Calculations on BaIr2Si9 in C2/c with DFT (r2SCAN) yield an average volume per atom of 17.4 Å3/atom.
Calculations on LaNi4Ir in Cmmm with DFT (r2SCAN) yield an average volume per atom of 14.7 Å3/atom.
With DFT (r2SCAN), we obtain for VCr in Imma an average volume per atom of 12.6 Å3/atom.
Calculations on TiPt4Zn2Ga in P4/mmm with DFT (r2SCAN) yield an average volume per atom of 14.7 Å3/atom.